Simulation summary

We ran DFT (r2SCAN) on orthorhombic LaCo₅P₃ (No. 63) and found that its elastic constant (C11) is 298 GPa, its elastic constant (C12) is 86.9 GPa, its elastic constant (C13) is 121 GPa, its elastic constant (C22) is 352 GPa, its elastic constant (C23) is 89.2 GPa and its elastic constant (C33) is 338 GPa.

We ran DFT (r2SCAN) on rhombohedral LaRhP₂ (No. 166) and found that its states at the Fermi level is 0.016 per eV per atom.